{"formula": "indium gallium oxide (amorphous, 3 In per 1 Ga)", "case": "H atom (neighbours In at 1.86 Å (which has 5 O), In at 1.89 Å (5 O); nearest O at 2.26 and 2.58 Å) at an O vacancy with one H 3.2 Å away (charge -1; as H on metal; the missing O was bonded to 4 In; the metals nearest to the vacant site are In at 1.8 Å, In at 1.8 Å, In at 2.4 Å, In at 3.8 Å and In at 3.8 Å)", "xc": "r2SCAN meta-GGA", "remark": "such values missed their lab check, which had only other elements; a learned potential made the glass; metals trap two of the electrons, and in HSE06 such forms are almost never as stable as charge +1", "²H QCC (C_Q) [MHz]": 0.048, "asymmetry ηQ of the quadrupole coupling tensor": 0.41}
{"formula": "HfZrO4", "sg": "Pc, #7", "case": "Ta dopant on a Hf site (Ta(Hf)), polar orthorhombic phase, Hf and Zr in alternate (001) planes, charge -2, spin 1/2, about C1 symmetry, nucleus: O with 2 Hf at 2.13 to 2.26 Å and 2 Zr at 2.15 to 2.25 Å, 3.7 Å from the atom with the most spin", "xc": "HSE06 hybrid DFT", "remark": "this charge is never the stable one", "¹⁷O principal hyperfine coupling constant (smallest in magnitude) [MHz]": -5.09, "¹⁷O HFC principal value Aii (second largest in magnitude) [MHz]": -5.21, "¹⁷O principal hyperfine coupling constant (largest in magnitude) [MHz]": -9.48, "core correction A1c to the ¹⁷O Fermi-contact hyperfine coupling [MHz]": 0.79}
{"formula": "wurtzite AlN", "sg": "P63mc", "case": "Zn on Al's site next to a vacancy of N, net spin 1 μB at charge +1 and 0 μB at charge 0", "xc": "r2SCAN meta-GGA", "remark": "such barriers missed their lab check, and real ones can be far lower", "classical electron capture barrier at charge +1 from the configuration coordinate diagram [eV]": 1.91, "nonradiative electron capture barrier in the Marcus approximation, charge state +1 before capture [eV]": 2.03, "classical barrier for hole capture at charge state 0 (configuration-coordinate diagram) [eV]": 0.00, "Marcus activation energy for hole capture by the defect in charge state 0 [eV]": 0.00}
{"formula": "TiO2(001) (anatase, hydroxylated, terminal OH at 4.7 nm⁻²)", "case": "Zr atom (bonded to 4 Cl, and to 3 O of the surface) of intact adsorbed ZrCl4, surface coverage 0.78 nm⁻²", "xc": "PBEsol ΔSCF on r2SCAN+rVV10 geometries", "remark": "its lab check passed, but had no case like this; the real surface's full reconstruction is left out; its calibration, in a metal, may not carry over; less sure for a transition metal in a compound", "BE(Zr 3d5/2) relative to E_vac of the surface prior to adsorption (single-line experimental calibration) [eV]": 187.38}
{"formula": "intermediate in NH3-assisted hydrolysis of the Si-O bond of Si(OSiH3)3-OSiH3, a SiO2 cluster model, in aqueous solution", "case": "3 further explicit waters, etchant at 1 mol/L, associative path; at this point: adduct", "xc": "ωB97M-V/SMD//B3LYP-D4", "Si-O WBO (bond to leaving group)": 0.53, "intrinsic atomic orbital (IAO) charge on the Si center [e]": 1.84, "IAO-derived partial atomic charge on the O being displaced [e]": -1.01}
{"formula": "orthorhombic Pca2₁ Hf0.5Zr0.5O2", "case": "(101) film, -1% biaxial strain, Hf16Zr16O64 SQS cell, homogeneous polarization switching with polar and spacer layers interchanged", "xc": "r2SCAN meta-GGA", "remark": "the same calculation in r2SCAN+rVV10 missed its lab check; real films switch at far lower fields", "ideal coercive field from the steepest point of the switching energy profile, forward [MV/cm]": 11.0, "ideal coercive field from the steepest point of the switching energy profile, backward [MV/cm]": 12.1}
{"formula": "reaction AlH2(acac)* → AlH(acac)* + H* on Al-terminated NiAl(100)", "case": "acac: acetylacetonate", "xc": "harmonic transition-state theory on rev-vdW-DF2", "remark": "this method missed its lab check on barriers; a bond is so stretched that an adsorbate may be little more than its pieces", "log₁₀ of the forward rate constant kf (s⁻¹) at 200 °C": 10.0, "log₁₀ of the forward rate constant kf (s⁻¹) at 300 °C": 10.6, "log₁₀ of the forward rate constant kf (s⁻¹) at 400 °C": 11.0}
{"formula": "zircon (ZrSiO4)", "case": "La dopant on a Zr site next to an O monovacancy (La(Zr)–V(O)), charge 0, spin 1/2, about Cs symmetry, nucleus: Zr with 7 O at 2.06 to 2.26 Å, 3.17 Å from the atom with the most spin", "xc": "HSE06 hybrid DFT", "remark": "this charge is never the stable one; the isotropic part is numerically unsure by about 3 MHz; the isotropic part lacks core polarization", "⁹¹Zr Fermi contact term A_iso [MHz]": 4.19}
{"formula": "Ge(001)-(2×1)-H surface", "case": "reaction Ga(CH3)3(g) + H* → Ga(CH3)2* + CH4(g) (exchange with a surface group; the two bonds swap partners) at a surface Sn atom next to Ge, 2.56 nm² surface cell", "xc": "r2SCAN+rVV10", "d(Ga–Sn) at the TS (bond formed) [angstrom]": 2.92, "d(C–H) at the TS (bond formed) [angstrom]": 1.61, "TS bond length of the Ga–C bond that is cleaved [angstrom]": 2.15, "TS bond length of the Sn–H bond that is cleaved [angstrom]": 2.07, "lower bound on the magnitude of the imaginary frequency at the transition state [cm^-1]": 993}
{"formula": "pristine Mo(110)", "case": "band of the Mo-C stretch of C bonded to three Mo, O and W (mixed with the skeletal bend at C bonded to O and W; skeletal bend at W bonded to five C and four Mo; the higher in wavenumber of 2 such; one mode per cell) at the reacting site after the step W(CO)6 → W(CO)5* + CO*, cell area 1.1 nm²", "xc": "r2SCAN+rVV10", "remark": "not checked against measurements; the product may have lower forms", "integrated IR absorption intensity per cell, polarised along the surface normal [km/mol]": 0.0}
{"formula": "aqueous cleavage of the Zn-O bond of Zn(OH)(H2O)2-OGa(OH)2(H2O) (a cluster model of an oxide of In, Ga, Zn or Sn, such as IGZO or ITO) by acid hydrolysis with H3O⁺", "case": "microsolvated by 3 additional H2O, c(etchant) = 1 mol/L, bond hydrolysis", "xc": "ωB97M-V/C-PCM//B3LYP-D4", "remark": "this method missed its lab check; includes the metal's uptake of water; the metal may hold too few waters; forms with a further bridge, which can be much lower, were left out", "product-complex free energy at 25 °C, referenced to the free reactants [kJ/mol]": -56.9}
{"formula": "a regular Si-N bond near the interface of nitrided SiO2 on the polar faces of 4H-SiC", "case": "1.2 Å into the 4H-SiC from interface 2, the C face, (000-1), of 4H-SiC against nitrided SiO2, total charge 0, reaction: among the atoms of Si-N + H2O, a step that breaks O-H and forms N-H and Si-O", "xc": "HSE06 hybrid DFT", "remark": "one path at one site in one model; a more direct path may be much lower; not checked against measurements", "ETS − EIS [eV]": 0.46, "barrier height for the reverse reaction [eV]": 0.37}
{"formula": "gas-phase dissociative ionization e⁻ + CoH(iPr-amd) → Co(iPr-amd)⁺ + H + 2 e⁻", "case": "iPr-amd: N,N'-diisopropylacetamidinato", "xc": "PBE0-D3(BJ)//ωB97X-D3(BJ)", "remark": "not checked against measurements", "0 K thermochemical threshold energy [eV]": 8.77}
{"formula": "monoclinic ZrO2", "sg": "P21/c, #14", "case": "C dopant on an O site next to a Ga dopant on a Zr site (C(O)–Ga(Zr)), charge state +3, 3-fold coordinated O site, C1 symmetry", "xc": "PBEsol at r2SCAN's lattice", "⟨d(C–O)⟩ over 2 O neighbors of the defect C [angstrom]": 1.276}
{"formula": "Ru", "sg": "P63/mmc, #194", "case": "I atom adsorption on the (0001) surface, fcc-site I halfway across the terrace, with 3 I–Ru bonds to terrace atoms, one I for every 8.1 Å of step, close-packed, square-faceted A step on unreconstructed vicinal (01-19) with alternating A and B steps an average of 10.5 Å apart", "xc": "DFT (PBEsol)", "remark": "converged only to about 0.04 eV", "work-function shift Δφ with respect to the clean surface [eV]": -0.19}
{"formula": "reaction HI* → H* + I* on Ir(111) precovered with 1.9 (Cp) per nm²", "case": "surface cell area 1.61 nm²", "xc": "RPBE//rev-vdW-DF2", "remark": "the layer has a lower arrangement that the search missed; counts from the reactant's rearranged layer; the top may be too high, as its layer is in a higher form than the reactant's; any barrier to entering the layer is left out; the saddle is mainly another motion than the bond's breaking", "apparent activation energy relative to the gas-phase reactant [eV]": 0.39}